1. Heusler InCu2Sc (Fm-3m, no. 225): r2SCAN (remark: not checked against measurements) squared Drude plasma energy 24.8 eV²
2. φ-AgIn2 (I4/mcm): r2SCAN + spin-orbit coupling (remark: not checked against measurements) squared Drude plasma frequency (ħω_p)² along a 66.7 eV², c-axis Drude plasma energy squared 63.2 eV²
3. CsCl-type PdSc: r2SCAN + spin-orbit coupling (remark: not checked against measurements) squared Drude plasma energy 45.3 eV²
4. body-centered cubic Mo: RPBE (remark: not checked against measurements) squared Drude plasma energy 70.3 eV²
5. cubic Li (Fm-3m, no. 225): RPBE (remark: not checked against measurements) squared Drude plasma energy 43.4 eV²
6. rhombohedral MoAl5 (R-3c, no. 167): r2SCAN + spin-orbit coupling (remark: not checked against measurements) squared Drude plasma frequency (ħω_p)² along a 15.0 eV², c-axis Drude plasma energy squared 17.3 eV²
7. MoPt (Pmma): r2SCAN + spin-orbit coupling (remark: not checked against measurements) squared Drude plasma frequency (ħω_p)² along a 25.9 eV², squared Drude plasma frequency (ħω_p)² along b 38.0 eV², c-axis Drude plasma energy squared 10.6 eV²
8. L10 ZnPd: PBEsol (remark: not checked against measurements) squared Drude plasma frequency (ħω_p)² along a 39.1 eV², c-axis Drude plasma energy squared 81.8 eV²
9. Ag (Fm-3m): r2SCAN (remark: not checked against measurements) squared Drude plasma energy 87.0 eV²
10. D019 Ir3Mo: PBEsol (remark: not checked against measurements) squared Drude plasma frequency (ħω_p)² along a 30.0 eV², c-axis Drude plasma energy squared 31.5 eV²
11. hcp Ca (P6_3/mmc, no. 194): r2SCAN (remark: not checked against measurements) squared Drude plasma frequency (ħω_p)² along a 13.1 eV², c-axis Drude plasma energy squared 18.4 eV²
12. hexagonal Ni3Li5N3 (P-62m, no. 189): RPBE (remark: not checked against measurements) squared Drude plasma frequency (ħω_p)² along a 1.32 eV², c-axis Drude plasma energy squared 66.0 eV²
13. monoclinic Mo3Al8 (C2/m, no. 12): r2SCAN + spin-orbit coupling (remark: not checked against measurements; it has a gap in HSE06, so may be no metal) squared Drude plasma frequency in energy units, xx, along a 0.224 eV², squared Drude plasma energy, yy, along b 0.117 eV², (ħω_p,zz)² 0.233 eV²
14. cubic ReTi (Pm-3m, no. 221): r2SCAN + spin-orbit coupling (remark: not checked against measurements) squared Drude plasma energy 54.6 eV²
15. L12 LuAl3: r2SCAN + spin-orbit coupling (remark: not checked against measurements) squared Drude plasma energy 38.2 eV²
16. tetragonal Pd2CaP2 (I4/mmm, no. 139): r2SCAN + spin-orbit coupling (remark: not checked against measurements) squared Drude plasma frequency (ħω_p)² along a 19.6 eV², c-axis Drude plasma energy squared 37.5 eV²
17. B2 PdAl (Pm-3m): PBEsol (remark: not checked against measurements) squared Drude plasma energy 65.9 eV²
18. hcp Os: RPBE (remark: not checked against measurements) squared Drude plasma frequency (ħω_p)² along a 60.2 eV², c-axis Drude plasma energy squared 83.8 eV²
19. HfCo2Si2 (I4/mmm): PBEsol (remark: not checked against measurements) squared Drude plasma frequency (ħω_p)² along a 13.8 eV², c-axis Drude plasma energy squared 32.4 eV²
20. tetragonal Ni2CaSi2 (I4/mmm, no. 139): RPBE (remark: not checked against measurements) squared Drude plasma frequency (ħω_p)² along a 27.2 eV², c-axis Drude plasma energy squared 27.6 eV²
21. Heusler InAg2Li (Fm-3m, no. 225): PBEsol (remark: not checked against measurements) squared Drude plasma energy 68.1 eV²
22. cubic In2Pt (Fm-3m, no. 225): r2SCAN (remark: not checked against measurements) squared Drude plasma energy 63.4 eV²
23. epsilon-InAu3, a < b setting: PBEsol (remark: not checked against measurements) squared Drude plasma frequency (ħω_p)² along a 78.0 eV², squared Drude plasma frequency (ħω_p)² along b 61.0 eV², c-axis Drude plasma energy squared 54.3 eV²
24. delta-WC: r2SCAN + spin-orbit coupling (remark: not checked against measurements) squared Drude plasma frequency (ħω_p)² along a 7.87 eV², c-axis Drude plasma energy squared 8.28 eV²